DFT results

Q: What does r²SCAN+rVV10 give for the reaction N-WCl4* + N2H4 → N-WCl3(NHNH2)* + HCl (co-reactant's ligand exchange; following N-H* + WCl5 → N-WCl4* + HCl; the grafted W is bonded to one N of the surface; one surface proton has also moved) on β-Si3N4(0001) surface with 6.0 NH2/nm² and 6.0 NH/nm² (surface supercell of 1.50 nm²)?
A: The zero-point correction to the activation barrier (from the adsorbed state) is -0.18 eV, the zero-point correction to the transition-state energy (relative to the separated reactants) is -0.09 eV, the zero-point correction to the adsorption energy before reaction is 0.10 eV and the zero-point correction to the reaction energy (from the separated reactants to the separated products) is -0.11 eV.

Q: What does r²SCAN+rVV10 give for the etch step *Ga + *OH + HF(g) + NH3(g) → *Ga-F + H2O(g) + NH3(g) (HF turning OH into H2O, with NH3 as the proton's relay) on GaN(10-10), with one OH on each top Ga and one H on each top N (0.99 nm² cell) (remark: the saddle covers only a later part of the step)?
A: The zero-point correction to the activation barrier (from the start of the path) is -0.03 eV and the zero-point correction to the transition-state energy (relative to the separated reactants) is 0.20 eV.

Task: estimate the r²SCAN+rVV10 result for the reaction O-H* + O-Al(OH)2* → (O)2Al(OH)* + H2O (condensation; following O-H* + AlMe3 → O-AlMe2* + CH4 and then O-AlMe2* + H2O → O-AlMe(OH)* + CH4 and then O-AlMe(OH)* + H2O → O-Al(OH)2* + CH4; the grafted Al is bonded to one O and one OH of the surface) on hydroxylated α-Al2O3(0001) surface bearing 15.3 bridging OH per nm² (simulation cell of area 1.37 nm²).
Answer: zero-point correction to the activation barrier -0.08 eV and zero-point correction to the reaction energy (to the separated products) -0.11 eV

Q: What does r²SCAN+rVV10 give for the reaction O-Hf(NEt2)3* + H → O-Hf(NEt2)2* + HNEt2 (ligand's removal by a hydrogen atom; following O-H* + Hf(NEt2)4 → O-Hf(NEt2)3* + HNEt2; the grafted Hf is bonded to one O and one OH of the surface) on α-cristobalite SiO2(101) with single silanols (one OH per surface Si) at 4.9 per nm² (surface supercell of 1.63 nm²)?
A: The zero-point correction to the activation barrier (from the start of the path) is 0.04 eV, the zero-point correction to the transition-state energy (relative to the separated reactants) is 0.04 eV and the zero-point correction to the reaction energy (from the separated reactants to the separated products) is 0.31 eV.

Task: estimate the r²SCAN+rVV10 result for the reaction Ti(NMe2)4 → Ti(NMe2)3* + NMe2* (dissociative adsorption) on bare Si(100), with buckled dimers (p(2×2)) (1.18 nm² cell) (remark: crowded by its periodic images).
Answer: zero-point correction to the activation barrier (from the adsorbed state) 0.04 eV

Task: estimate the r²SCAN+rVV10 result for the etch step (*Ge)GeCl3 + Br(g) → *Ge• + GeBrCl3(g) (Br• breaking the last Ge-Ge back bond; once the site has reacted with 2 Cl2) on germanium (100)-(2×1) with a single chlorine on each dimer atom (cell area 1.28 nm²) (remark: includes the strain of a crowded layer).
Answer: zero-point correction to the activation barrier (from the adsorbed state) -0.01 eV

Q: What does r²SCAN+rVV10 give for the etch step CHF3(g) → CHF2 (on 3 Ti) + F (on 3 Ti) (CHF3 breaking its C-F bond) on TiN(111), Ti-terminated, no adsorbates (cell area 0.93 nm²) (remark: r2SCAN+rVV10's magnetism here may be an artefact)?
A: The zero-point correction to the activation barrier (from the adsorbed state) is -0.06 eV, the zero-point correction to the transition-state energy (relative to the separated reactants) is -0.06 eV and the zero-point correction to the adsorption energy before reaction is 0 eV.